Relaxed structures from a DFT study of vanadium (V, which isn't a vacancy) on Al's site in InAl7N8 (Cm)

They can include metastable forms and reference structures, such as a clean host or a free molecule. Learned potentials proposed many of the starting structures, and made any amorphous part.

A periodic cell (Al55In8N64V, charge -1, atomic moments summing to 2.5 μB), relaxed in r2SCAN:
128
Lattice="-10.1702 -6.3149 -0.003 10.1702 -6.3149 0.003 0.0301 -6.3149 10.9582" pbc="T T T"
N -2.955 -9.48 0.005
In 5.061 -9.486 0.014
Al -0.037 -9.437 0.018
Al -5.099 -6.341 0.02
N -3.143 -6.334 0.013
In 0.016 -6.317 0.007
N 2.126 -6.297 0.014
Al 5.065 -6.314 0.04
N 7.02 -6.31 0.03
N -2.972 -3.153 0.004
Al -0.025 -3.159 0.042
N 1.926 -3.179 0.028
Al -7.609 -7.913 0.942
Al -2.511 -11.053 0.955
V 2.5 -10.965 1.008
N -0.622 -10.931 1.018
N -0.681 -7.994 1.027
Al -2.544 -7.893 0.958
Al 2.547 -7.909 0.961
Al 7.635 -7.897 0.954
N -5.728 -7.807 1.014
N 4.436 -7.768 1.016
N -5.622 -4.899 1.012
N 4.43 -4.851 1.022
Al -2.56 -4.74 0.953
Al 2.55 -4.739 0.956
N -0.671 -4.625 1.016
N -0.658 -1.685 1.014
N -3.172 -11.068 2.762
Al -0.023 -11.029 2.794
N -8.259 -7.912 2.763
Al -5.099 -7.872 2.757
N -3.187 -7.871 2.768
Al -0.015 -7.907 2.76
N 1.891 -7.889 2.777
Al 5.076 -7.879 2.756
N 6.993 -7.877 2.766
Al 10.164 -7.908 2.758
Al -5.087 -4.756 2.755
N -3.164 -4.757 2.78
Al 5.082 -4.755 2.758
Al -0.014 -4.716 2.756
N 1.906 -4.713 2.765
N 1.833 -11.034 2.963
N -0.735 -9.457 3.533
N -5.8 -6.318 3.529
N 4.376 -6.312 3.526
N -0.705 -3.154 3.527
Al 2.603 -9.473 3.633
Al -2.497 -12.636 3.656
N -0.591 -12.642 3.674
Al 2.478 -12.629 3.682
Al -7.58 -9.47 3.651
N -5.656 -9.475 3.667
Al -2.608 -9.465 3.657
N 4.535 -9.468 3.674
Al 7.575 -9.474 3.656
Al -2.489 -6.313 3.658
N -0.573 -6.309 3.673
Al 2.482 -6.31 3.654
In -5.065 -12.625 5.477
N -2.956 -12.626 5.488
Al -0.005 -12.63 5.517
N 1.943 -12.641 5.53
In -10.146 -9.471 5.476
N -8.035 -9.469 5.483
Al -5.096 -9.471 5.518
N -3.148 -9.472 5.508
In 0.048 -9.468 5.467
N 2.152 -9.455 5.495
Al 5.079 -9.472 5.514
N 7.035 -9.473 5.512
In -5.062 -6.316 5.476
N -2.952 -6.318 5.49
Al -0.004 -6.314 5.518
N 1.949 -6.31 5.509
Al -2.523 -14.206 6.434
Al 2.566 -14.206 6.437
Al 7.649 -11.054 6.44
Al -7.608 -11.045 6.434
Al -2.517 -11.048 6.434
Al 2.565 -11.043 6.431
Al -2.52 -7.894 6.437
Al 2.571 -7.895 6.433
N -0.649 -14.095 6.491
N -0.639 -11.157 6.489
N -5.729 -10.936 6.494
N 4.446 -10.938 6.494
N -5.726 -8.006 6.495
N 4.451 -8.004 6.492
N -0.643 -7.783 6.491
N -0.644 -4.848 6.494
N -3.159 -14.228 8.24
Al 0.011 -14.188 8.23
N 1.922 -14.175 8.22
Al 5.094 -14.228 8.241
N -8.246 -11.067 8.234
Al 0.012 -11.065 8.234
N 1.925 -11.066 8.242
Al 10.18 -11.069 8.241
Al -5.073 -11.031 8.237
N -3.153 -11.033 8.242
Al 5.088 -11.037 8.236
N 7.003 -11.037 8.246
N -3.159 -7.911 8.245
Al 0.015 -7.872 8.233
N 1.926 -7.886 8.221
Al 5.099 -7.913 8.231
N -0.683 -12.627 9.003
N -5.779 -9.471 8.998
N 4.397 -9.472 9.002
N -0.69 -6.314 9.007
Al -2.48 -15.789 9.126
N -0.576 -15.784 9.122
Al 2.493 -15.765 9.119
Al -7.547 -12.645 9.111
N -5.623 -12.637 9.12
Al -2.572 -12.633 9.133
Al 2.605 -12.629 9.14
N 4.531 -12.631 9.146
Al 7.596 -12.63 9.139
Al -2.475 -9.471 9.14
N -0.552 -9.469 9.143
Al 2.502 -9.47 9.133
N 1.873 -15.622 10.879
N -7.994 -12.741 10.891
In -10.084 -12.63 10.954
In 5.133 -9.489 10.954

A periodic cell (Al55In8N64V, charge +1, atomic moments summing to 0.9 μB), relaxed in r2SCAN:
128
Lattice="-10.1702 -6.3149 -0.003 10.1702 -6.3149 0.003 0.0301 -6.3149 10.9582" pbc="T T T"
N -2.954 -9.474 0.008
Al -0.067 -9.46 0.027
N 1.91 -9.452 0.029
N -8.03 -6.327 -0.002
Al -5.097 -6.341 0.018
N -3.164 -6.312 0.027
N 2.122 -6.311 0.01
Al 5.071 -6.316 0.037
N 7.026 -6.317 0.03
N -2.974 -3.163 0.01
Al -0.02 -3.164 0.035
N 1.932 -3.161 0.029
V 2.497 -11.059 0.949
Al -2.536 -11.052 0.959
N -0.64 -10.939 1.016
N -0.66 -8 1.018
Al -7.613 -7.933 0.973
Al -2.539 -7.893 0.961
Al 2.56 -7.86 0.972
Al 7.634 -7.898 0.963
N -5.745 -7.783 1.012
N 4.433 -7.788 1.018
N -5.786 -4.867 1.012
N 4.434 -4.852 1.017
Al -2.533 -4.736 0.957
Al 2.555 -4.739 0.962
N -0.659 -4.623 1.016
N -0.649 -1.695 1.014
N -3.17 -11.069 2.763
Al 5.072 -11.075 2.784
Al -0.04 -11.034 2.772
N 1.903 -11.019 2.781
N -8.264 -7.911 2.763
Al -5.09 -7.879 2.759
N -3.179 -7.876 2.764
Al -0.011 -7.906 2.76
N 1.908 -7.908 2.767
Al 5.088 -7.873 2.762
N 6.998 -7.876 2.767
Al 10.158 -7.917 2.766
N -3.193 -4.755 2.756
Al 5.081 -4.755 2.761
Al -0.006 -4.719 2.758
N 1.909 -4.717 2.767
N -0.706 -9.469 3.527
N -5.802 -6.318 3.526
N 4.38 -6.317 3.526
N -0.712 -3.161 3.522
Al 2.49 -12.654 3.676
Al -2.493 -12.631 3.657
N -0.568 -12.632 3.666
Al -7.573 -9.478 3.657
N -5.654 -9.472 3.664
Al -2.599 -9.471 3.657
N 4.516 -9.473 3.666
Al 7.57 -9.474 3.656
Al 2.607 -9.439 3.679
Al -2.494 -6.316 3.654
N -0.574 -6.312 3.664
Al 2.492 -6.309 3.658
In -5.062 -12.63 5.479
N -2.951 -12.63 5.485
Al -0.013 -12.629 5.522
N 1.941 -12.628 5.509
N -8.04 -9.472 5.483
Al -5.092 -9.473 5.517
N -3.141 -9.472 5.506
In 0.019 -9.472 5.483
N 2.131 -9.47 5.491
Al 5.083 -9.473 5.525
N 7.03 -9.473 5.508
In -5.062 -6.318 5.484
N -2.953 -6.316 5.484
Al -0.011 -6.314 5.515
N 1.942 -6.313 5.506
In 0.018 -3.158 5.478
Al -2.521 -14.207 6.434
Al 2.561 -14.211 6.436
Al -2.522 -11.052 6.434
Al 7.649 -11.053 6.436
Al -7.606 -11.048 6.426
Al 2.564 -11.048 6.44
Al -2.521 -7.893 6.434
Al 2.564 -7.891 6.434
N -0.643 -14.096 6.495
N -0.644 -11.163 6.497
N -5.73 -10.938 6.494
N 4.441 -10.939 6.496
N -5.732 -8.009 6.497
N 4.441 -8.007 6.497
N -0.643 -7.779 6.497
N -0.644 -4.85 6.495
N -3.162 -14.227 8.243
Al 0.004 -14.186 8.235
N 1.921 -14.187 8.246
Al 5.095 -14.225 8.238
N -8.248 -11.068 8.242
Al 0.008 -11.07 8.238
N 1.925 -11.068 8.247
Al 10.174 -11.066 8.235
Al -5.073 -11.032 8.23
N -3.163 -11.033 8.244
Al 5.096 -11.035 8.237
N 7.012 -11.036 8.245
N -3.161 -7.913 8.244
Al 0.007 -7.881 8.235
N 1.924 -7.877 8.245
Al 5.097 -7.918 8.234
N -0.695 -12.629 9.007
N -5.784 -9.476 9.005
N 4.396 -9.473 9.008
N -0.682 -6.315 9.005
Al -2.48 -15.788 9.128
N -0.557 -15.787 9.14
Al 2.504 -15.781 9.105
Al -7.551 -12.633 9.087
N -5.643 -12.631 9.142
Al -2.582 -12.63 9.127
Al 2.612 -12.626 9.136
N 4.533 -12.631 9.148
Al 7.589 -12.631 9.132
Al -2.476 -9.475 9.131
N -0.556 -9.473 9.147
Al 2.509 -9.475 9.134
In -5.047 -9.469 10.947
In -5.038 -15.795 10.953
In 0.041 -12.628 10.956
In 10.183 -12.637 10.958

A periodic cell (Al27In4N32V, charge +2), relaxed in HSE06:
64
Lattice="-5.0701 6.3149 5.4776 5.0701 6.3149 -5.4776 -5.1002 6.3149 -5.4806" pbc="T T T"
Al -0.037 11.035 -8.202
Al -2.61 9.463 -7.353
N -0.733 9.469 -7.431
Al -2.522 12.627 -7.304
N -0.591 12.635 -7.297
Al -2.622 15.792 -7.302
In 0.011 9.511 -5.506
N 2.096 9.466 -5.459
In -5.088 12.631 -5.482
N -2.983 12.621 -5.475
N -3.168 15.8 -5.452
N 1.897 6.321 -5.444
N -2.971 6.384 -5.425
N -3.137 9.41 -5.417
Al -0.038 12.64 -5.439
Al -5.12 15.786 -5.434
N -0.781 7.799 -4.467
V -2.566 7.891 -4.524
Al 2.526 7.892 -4.515
N -5.76 7.993 -4.47
N -5.749 10.944 -4.471
Al -2.527 11.092 -4.49
N -0.659 11.155 -4.462
Al -2.548 14.207 -4.524
N -5.751 14.314 -4.47
N -5.752 17.26 -4.468
N -3.16 7.904 -2.787
N -3.191 4.708 -2.707
N 1.899 4.748 -2.707
Al -0.016 4.755 -2.718
Al -5.158 7.906 -2.727
Al -0.022 7.884 -2.668
N 1.877 7.879 -2.717
Al -5.108 11.028 -2.724
N -3.191 11.038 -2.711
Al -0.008 11.075 -2.718
Al -5.097 14.228 -2.732
N -3.187 14.225 -2.714
N -0.721 6.317 -1.957
N -5.797 9.466 -1.957
N -0.713 12.631 -1.953
Al -7.575 12.644 -1.874
Al -2.503 3.142 -1.822
N -0.576 3.159 -1.808
Al -2.593 6.263 -1.805
Al -2.482 9.526 -1.805
N -0.582 9.479 -1.815
N -5.674 12.633 -1.812
Al -2.613 12.641 -1.826
Al -0.087 3.153 0.038
N -3.155 6.318 0.021
In -5.081 9.47 -0.003
N -2.974 9.47 -0.001
Al -5.099 12.591 0.008
In -0.044 12.624 -0.006
Al -2.528 7.895 0.943
Al -2.533 4.741 0.96
N -5.741 7.79 1.011
Al -7.609 11.011 0.99
Al -2.541 11.046 0.957
N -5.745 11.168 1.012
N -3.165 4.764 2.778
Al -5.093 7.878 2.751
N -3.174 7.876 2.76

A periodic cell (Al27In4N32V, charge +1, net moment 1 μB), relaxed in HSE06 with forces of up to 0.22 eV/Å left:
64
Lattice="-5.0701 6.3149 5.4776 5.0701 6.3149 -5.4776 -5.1002 6.3149 -5.4806" pbc="T T T"
Al -0.035 11.036 -8.199
N -0.733 9.472 -7.433
Al -2.618 9.477 -7.326
Al -2.518 12.628 -7.301
N -0.594 12.631 -7.291
Al -2.622 15.79 -7.303
N -2.948 6.324 -5.467
Al -0.02 6.295 -5.454
In 0.004 9.48 -5.495
N 2.106 9.47 -5.467
In -5.084 12.631 -5.48
N -2.979 12.631 -5.472
N 1.92 6.317 -5.448
N -3.173 9.471 -5.437
Al -0.033 12.632 -5.436
Al -5.113 15.785 -5.435
N -3.162 15.791 -5.45
N -0.715 7.777 -4.47
V -2.582 7.886 -4.532
Al 2.536 7.895 -4.517
N -5.741 8 -4.468
N -5.755 10.946 -4.468
Al -2.535 11.077 -4.51
N -0.661 11.152 -4.466
Al -2.546 14.208 -4.523
N -5.751 14.317 -4.467
N -5.746 17.262 -4.469
N -3.187 4.721 -2.707
Al -0.018 4.755 -2.722
N 1.898 4.756 -2.709
Al -5.13 7.909 -2.713
N -3.183 7.927 -2.723
Al -0.019 7.874 -2.701
N 1.892 7.877 -2.712
Al -5.1 11.03 -2.727
N -3.181 11.036 -2.711
Al -0.009 11.069 -2.723
Al -5.097 14.228 -2.727
N -3.183 14.227 -2.712
N -0.72 6.316 -1.954
N -5.799 9.472 -1.956
N -0.707 12.629 -1.952
Al -7.569 12.632 -1.862
Al -2.502 3.153 -1.826
N -0.581 3.158 -1.815
Al -2.603 6.299 -1.809
Al -2.484 9.499 -1.807
N -0.573 9.474 -1.813
N -5.659 12.629 -1.815
Al -2.605 12.636 -1.826
Al -0.055 3.167 0.032
N -3.151 6.317 0.029
In -5.066 9.467 -0.005
N -2.96 9.477 0.011
In 0 12.625 -0.004
Al -2.535 4.738 0.959
N -5.737 7.786 1.012
Al -2.529 7.897 0.953
Al -7.609 11.023 0.975
Al -2.533 11.051 0.962
N -5.737 11.161 1.009
N -3.166 4.758 2.771
Al -5.087 7.878 2.753
N -3.168 7.879 2.769

A periodic cell (Al27In4N32V, net moment 2 μB), relaxed in HSE06:
64
Lattice="-5.0701 6.3149 5.4776 5.0701 6.3149 -5.4776 -5.1002 6.3149 -5.4806" pbc="T T T"
Al -0.036 11.035 -8.2
N -0.736 9.473 -7.436
Al -2.629 9.489 -7.323
Al -2.522 12.632 -7.301
N -0.605 12.624 -7.288
Al -2.632 15.788 -7.301
N 1.926 6.313 -5.454
In -0.004 9.471 -5.487
N 2.106 9.47 -5.472
N -3.202 9.553 -5.495
In -5.09 12.631 -5.481
N -2.987 12.646 -5.471
Al -0.03 6.302 -5.447
Al -0.039 12.628 -5.436
Al -5.123 15.785 -5.436
N -3.173 15.777 -5.447
N -0.629 7.773 -4.469
V -2.601 7.909 -4.521
Al 2.542 7.893 -4.523
N -5.728 8.002 -4.468
N -5.763 10.951 -4.466
Al -2.552 11.076 -4.527
N -0.672 11.154 -4.469
Al -2.549 14.211 -4.521
N -5.758 14.314 -4.468
N -5.752 17.26 -4.467
N -3.189 4.721 -2.711
Al -0.023 4.756 -2.725
N 1.893 4.768 -2.722
Al -5.12 7.912 -2.701
Al -0.015 7.873 -2.716
N 1.903 7.877 -2.711
Al -5.105 11.029 -2.726
N -3.187 11.032 -2.713
Al -0.024 11.068 -2.724
Al -5.108 14.226 -2.725
N -3.192 14.228 -2.713
N -3.214 7.915 -2.622
N -5.814 9.478 -1.951
N -0.722 12.63 -1.96
N -0.72 6.314 -1.95
Al -2.507 3.157 -1.827
N -0.59 3.158 -1.823
Al -2.61 6.308 -1.801
Al -2.501 9.481 -1.799
N -0.581 9.473 -1.81
Al -7.585 12.616 -1.847
N -5.664 12.627 -1.823
Al -2.612 12.632 -1.829
Al -0.039 3.177 0.027
N -3.158 6.309 0.045
In -5.07 9.469 -0.008
N -2.967 9.48 0.026
N -8.055 12.567 -0.031
Al -2.539 4.731 0.958
N -5.738 7.787 1.01
Al -2.536 7.895 0.96
Al -7.614 11.03 0.955
Al -2.532 11.057 0.958
N -5.736 11.15 1.009
N -3.181 4.745 2.757
Al -5.092 7.876 2.755
N -3.174 7.876 2.769
In -5.061 6.306 5.464

A periodic cell (Al27In4N32V, charge -1, net moment 3 μB), relaxed in HSE06:
64
Lattice="-5.0701 6.3149 5.4776 5.0701 6.3149 -5.4776 -5.1002 6.3149 -5.4806" pbc="T T T"
Al -0.035 11.037 -8.199
N -0.74 9.475 -7.439
Al -2.642 9.495 -7.314
Al -2.525 12.627 -7.29
N -0.616 12.616 -7.283
Al -2.639 15.792 -7.294
Al -0.023 6.294 -5.453
N 1.942 6.304 -5.463
In -0.032 9.452 -5.476
N 2.098 9.47 -5.481
N -3.259 9.635 -5.548
In -5.083 12.625 -5.479
N -2.983 12.651 -5.46
Al -0.043 12.624 -5.435
Al -5.121 15.788 -5.433
N -3.175 15.764 -5.44
N -0.542 7.74 -4.466
V -2.597 7.949 -4.477
Al 2.53 7.892 -4.525
N -5.732 8.005 -4.466
N -5.781 10.955 -4.464
Al -2.561 11.043 -4.529
N -0.675 11.155 -4.47
Al -2.546 14.209 -4.521
N -5.756 14.312 -4.468
N -5.741 17.27 -4.467
N -3.189 4.725 -2.713
Al -0.023 4.758 -2.731
N 1.893 4.777 -2.735
Al -5.127 7.915 -2.688
Al -0.006 7.871 -2.723
N 1.918 7.874 -2.698
Al -5.109 11.029 -2.731
N -3.196 11.042 -2.709
Al -0.027 11.064 -2.726
Al -5.11 14.227 -2.723
N -3.191 14.229 -2.715
N -3.261 7.923 -2.513
N -0.718 12.632 -1.96
N -0.724 6.312 -1.945
N -5.828 9.488 -1.947
Al -7.582 12.61 -1.851
Al -2.514 3.161 -1.831
N -0.604 3.159 -1.836
Al -2.622 6.32 -1.791
Al -2.499 9.473 -1.82
N -0.569 9.472 -1.803
N -5.656 12.625 -1.835
Al -2.605 12.63 -1.829
N -8.038 12.507 -0.08
Al -0.043 3.188 0.019
In -5.048 9.463 -0.018
N -2.948 9.491 0.032
In -10.122 12.634 -0.016
N -3.163 6.303 0.057
Al -7.61 11.032 0.94
Al -2.551 4.724 0.954
N -5.734 7.789 1.007
Al -2.535 7.899 0.957
N -5.728 11.135 1.002
Al -2.518 11.064 0.955
N -3.188 4.735 2.742
Al -5.09 7.878 2.753
N -3.175 7.877 2.761

A periodic cell (Al27In4N32V, charge -2, net moment 4 μB), relaxed in HSE06:
64
Lattice="-5.0701 6.3149 5.4776 5.0701 6.3149 -5.4776 -5.1002 6.3149 -5.4806" pbc="T T T"
Al -0.03 11.055 -8.215
N -0.736 9.485 -7.461
Al -2.636 9.502 -7.31
Al -2.524 12.635 -7.286
N -0.612 12.622 -7.274
Al -2.633 15.79 -7.293
N -3.242 9.701 -5.554
Al -0.071 6.283 -5.453
N 1.906 6.3 -5.467
In -0.093 9.45 -5.475
N 2.034 9.483 -5.497
In -5.079 12.618 -5.474
N -2.979 12.665 -5.454
In -4.976 6.433 -5.439
Al -5.116 9.452 -5.432
Al -0.03 12.625 -5.432
N -3.171 15.74 -5.436
Al -5.116 15.812 -5.438
V -2.715 7.821 -4.618
N -0.544 7.735 -4.459
Al 2.426 7.903 -4.513
N -5.778 10.948 -4.468
Al -2.554 11.069 -4.525
N -0.673 11.168 -4.455
Al -2.533 14.206 -4.513
N -5.743 14.324 -4.478
N -5.721 17.313 -4.491
N -5.906 8.064 -4.407
N -3.183 4.722 -2.717
Al -0.009 4.75 -2.712
N 1.906 4.784 -2.738
Al -5.12 7.923 -2.718
Al -0.036 7.867 -2.719
N 1.876 7.873 -2.665
Al -5.099 11.025 -2.737
N -3.185 11.044 -2.707
Al -0.022 11.072 -2.71
Al -5.095 14.235 -2.732
N -3.178 14.229 -2.711
N -3.26 7.941 -2.504
N -0.727 6.303 -1.936
N -5.819 9.497 -1.929
Al -7.556 12.589 -1.895
N -5.634 12.631 -1.867
N -0.705 12.626 -1.919
Al -2.516 3.163 -1.817
N -0.603 3.154 -1.818
Al -2.624 6.335 -1.811
Al -2.498 9.473 -1.819
N -0.575 9.477 -1.805
Al -2.595 12.63 -1.809
N -7.926 12.372 -0.148
In -5.025 9.449 -0.012
N -2.929 9.502 0.038
N -3.153 6.307 0.052
Al -2.552 4.708 0.936
Al -7.579 10.982 0.947
Al -2.504 11.088 0.949
N -5.72 7.783 1.025
Al -2.521 7.904 0.951
N -5.702 11.105 1.028
N -3.186 4.72 2.718
Al -5.082 7.869 2.785
N -3.163 7.877 2.752

A periodic cell (Al27In4N32V, charge -4, net moment 4 μB), relaxed in HSE06:
64
Lattice="-5.0701 6.3149 5.4776 5.0701 6.3149 -5.4776 -5.1002 6.3149 -5.4806" pbc="T T T"
Al -0.036 11.078 -8.242
N -0.735 9.498 -7.489
Al -2.629 9.461 -7.278
Al -2.524 12.643 -7.268
N -0.616 12.629 -7.263
Al -2.633 15.834 -7.272
In -0.135 9.428 -5.494
N 1.991 9.482 -5.494
N -3.238 9.717 -5.536
In -4.948 6.502 -5.427
Al -5.103 9.382 -5.404
In -5.085 12.612 -5.449
Al -0.014 12.623 -5.436
N -2.982 12.679 -5.436
N -3.181 15.766 -5.416
Al -5.121 15.853 -5.45
V -2.71 7.691 -4.658
Al 2.341 7.888 -4.499
N -5.787 10.921 -4.49
Al -2.553 11.079 -4.521
N -0.673 11.166 -4.471
Al -2.525 14.226 -4.508
N -5.742 14.355 -4.521
N -5.756 17.327 -4.505
N -0.493 7.749 -4.422
N -6.019 8.1 -4.353
Al -5.098 11.028 -2.766
Al -5.071 14.272 -2.783
N -3.197 4.686 -2.68
N 1.934 4.782 -2.699
Al -5.139 7.929 -2.733
Al -0.037 7.863 -2.691
N -3.19 11.037 -2.719
Al -0.044 11.087 -2.714
N -3.165 14.251 -2.719
Al 0.031 4.721 -2.634
N 1.86 7.886 -2.608
N -3.287 7.972 -2.486
N -5.57 12.669 -2.033
Al -2.626 6.346 -1.887
N -0.72 6.294 -1.912
N -5.823 9.522 -1.914
Al -7.516 12.639 -1.943
N -0.775 12.608 -1.939
N -0.602 3.125 -1.773
Al -2.514 3.154 -1.79
Al -2.509 9.486 -1.824
N -0.586 9.489 -1.81
Al -2.653 12.63 -1.79
N -7.342 12.26 -0.237
N -3.143 6.305 0.028
In -5.02 9.444 -0.004
N -2.929 9.517 0.026
Al -5.445 12.545 0.01
N -3.224 12.608 0.011
Al -2.562 4.696 0.923
Al -2.519 7.916 0.912
Al -2.541 11.115 0.947
N -5.716 7.769 1.027
Al -7.538 11.016 1.008
N -5.64 11.004 1.154
N -3.207 4.743 2.705
N -3.171 7.894 2.69
Al -5.088 7.844 2.814

A periodic cell (Al27In4N32V, charge -3, net moment 3 μB), relaxed in HSE06:
64
Lattice="-5.0701 6.3149 5.4776 5.0701 6.3149 -5.4776 -5.1002 6.3149 -5.4806" pbc="T T T"
Al -0.039 11.072 -8.238
N -0.738 9.492 -7.476
Al -2.634 9.494 -7.301
Al -2.524 12.645 -7.275
N -0.614 12.628 -7.265
Al -2.633 15.809 -7.287
In -0.11 9.444 -5.487
N 2.006 9.493 -5.499
N -3.232 9.666 -5.529
In -5.088 12.621 -5.458
In -4.977 6.486 -5.434
Al -5.122 9.404 -5.411
Al -0.028 12.621 -5.428
N -2.986 12.668 -5.444
N -3.176 15.772 -5.431
V -2.71 7.699 -4.674
Al 2.361 7.893 -4.508
N -5.783 10.932 -4.49
Al -2.557 11.065 -4.525
N -0.677 11.165 -4.463
Al -2.529 14.218 -4.51
N -5.741 14.354 -4.51
N -5.764 17.327 -4.498
N -0.531 7.767 -4.426
N -5.997 8.098 -4.365
Al -5.092 11.022 -2.765
Al -5.076 14.263 -2.773
N -3.188 4.723 -2.712
Al 0.017 4.725 -2.651
N 1.922 4.786 -2.705
Al -5.142 7.926 -2.731
Al -0.04 7.869 -2.697
N -3.188 11.026 -2.721
Al -0.049 11.086 -2.705
N -3.171 14.256 -2.721
N 1.859 7.879 -2.629
N -3.272 7.943 -2.533
N -5.576 12.653 -2.011
N -0.731 6.297 -1.922
N -5.821 9.513 -1.92
Al -7.511 12.609 -1.925
N -0.777 12.614 -1.934
N -0.603 3.132 -1.78
Al -2.515 3.168 -1.806
Al -2.63 6.341 -1.827
Al -2.509 9.47 -1.829
N -0.587 9.485 -1.808
Al -2.656 12.63 -1.796
N -7.329 12.37 -0.162
N -3.15 6.312 0.048
In -5.014 9.428 -0.011
N -2.927 9.502 0.023
Al -0.029 9.537 0.032
Al -5.386 12.558 0.017
N -3.233 12.614 0.011
Al -2.558 4.702 0.936
Al -2.516 7.916 0.94
Al -2.548 11.11 0.941
N -5.72 7.769 1.031
Al -7.523 10.984 0.973
N -5.638 11.003 1.126
N -3.202 4.741 2.729
N -3.163 7.886 2.733
Al -5.092 7.847 2.811

A periodic cell (Al27In4N32V, charge +2), relaxed in DD-RSH-CAM with forces of up to 0.10 eV/Å left:
64
Lattice="-5.0701 6.3149 5.4776 5.0701 6.3149 -5.4776 -5.1002 6.3149 -5.4806" pbc="T T T"
Al -0.037 11.035 -8.203
Al -2.607 9.461 -7.356
N -0.732 9.469 -7.434
Al -2.523 12.626 -7.303
N -0.592 12.635 -7.298
Al -2.622 15.792 -7.303
In 0.008 9.513 -5.506
N 2.094 9.466 -5.458
In -5.09 12.63 -5.48
N -2.982 12.62 -5.474
N -3.166 15.802 -5.451
N 1.896 6.321 -5.444
N -2.971 6.392 -5.421
N -3.132 9.401 -5.412
Al -0.038 12.641 -5.438
Al -5.12 15.787 -5.432
N -0.786 7.799 -4.466
V -2.562 7.889 -4.523
Al 2.524 7.894 -4.515
N -5.766 7.995 -4.47
N -5.749 10.94 -4.47
Al -2.523 11.095 -4.488
N -0.658 11.158 -4.46
Al -2.545 14.205 -4.523
N -5.75 14.316 -4.47
N -5.752 17.259 -4.466
N -3.157 7.903 -2.796
N -3.19 4.707 -2.707
N 1.899 4.746 -2.706
Al -0.017 4.755 -2.718
Al -5.161 7.906 -2.73
Al -0.024 7.883 -2.667
N 1.875 7.88 -2.716
Al -5.109 11.026 -2.726
N -3.191 11.04 -2.711
Al -0.009 11.077 -2.718
Al -5.098 14.229 -2.733
N -3.187 14.225 -2.714
N -0.72 6.317 -1.958
N -5.796 9.465 -1.959
N -0.713 12.631 -1.954
Al -7.575 12.645 -1.874
Al -2.504 3.142 -1.82
N -0.577 3.158 -1.807
Al -2.591 6.261 -1.807
Al -2.48 9.529 -1.805
N -0.582 9.48 -1.814
N -5.675 12.632 -1.813
Al -2.612 12.642 -1.827
Al -0.09 3.15 0.04
N -3.152 6.319 0.019
In -5.083 9.469 -0.003
N -2.973 9.47 -0.002
Al -5.102 12.59 0.009
In -0.049 12.626 -0.004
Al -2.525 7.897 0.941
Al -2.531 4.739 0.959
N -5.74 7.788 1.012
Al -7.607 11.014 0.992
Al -2.54 11.044 0.957
N -5.744 11.168 1.013
N -3.165 4.765 2.778
Al -5.093 7.876 2.75
N -3.174 7.876 2.757

A periodic cell (Al27In4N32V, charge +1, net moment 1 μB), relaxed in DD-RSH-CAM:
64
Lattice="-5.0701 6.3149 5.4776 5.0701 6.3149 -5.4776 -5.1002 6.3149 -5.4806" pbc="T T T"
Al -0.034 11.035 -8.2
N -0.732 9.473 -7.434
Al -2.615 9.475 -7.331
Al -2.518 12.63 -7.301
N -0.594 12.632 -7.293
Al -2.621 15.789 -7.305
N -2.953 6.324 -5.465
Al -0.025 6.291 -5.455
In 0.002 9.483 -5.493
N 2.103 9.469 -5.463
In -5.087 12.632 -5.481
N -2.98 12.631 -5.471
N 1.917 6.317 -5.446
N -3.171 9.475 -5.438
Al -0.034 12.634 -5.435
Al -5.116 15.785 -5.435
N -3.162 15.79 -5.45
N -0.709 7.776 -4.471
V -2.579 7.889 -4.53
Al 2.54 7.895 -4.519
N -5.743 7.998 -4.468
N -5.752 10.945 -4.467
Al -2.531 11.082 -4.506
N -0.658 11.156 -4.464
Al -2.542 14.206 -4.521
N -5.748 14.317 -4.467
N -5.744 17.26 -4.467
N -3.186 4.716 -2.709
Al -0.017 4.755 -2.721
N 1.9 4.755 -2.71
Al -5.133 7.911 -2.717
N -3.183 7.926 -2.72
Al -0.021 7.872 -2.699
N 1.89 7.877 -2.716
Al -5.101 11.028 -2.726
N -3.183 11.04 -2.71
Al -0.012 11.073 -2.721
Al -5.099 14.229 -2.728
N -3.184 14.228 -2.712
N -0.719 6.314 -1.953
N -5.8 9.471 -1.956
N -0.708 12.631 -1.953
Al -7.572 12.632 -1.861
Al -2.501 3.151 -1.821
N -0.58 3.159 -1.813
Al -2.6 6.293 -1.81
Al -2.485 9.504 -1.806
N -0.574 9.474 -1.815
N -5.663 12.629 -1.818
Al -2.605 12.638 -1.825
Al -0.058 3.163 0.036
N -3.15 6.319 0.028
In -5.071 9.467 -0.004
N -2.963 9.476 0.01
In -0.009 12.626 -0.005
Al -2.53 4.737 0.957
N -5.735 7.786 1.014
Al -2.524 7.9 0.952
Al -7.602 11.021 0.975
Al -2.529 11.048 0.959
N -5.733 11.158 1.011
N -3.167 4.757 2.769
Al -5.088 7.877 2.754
N -3.169 7.878 2.765
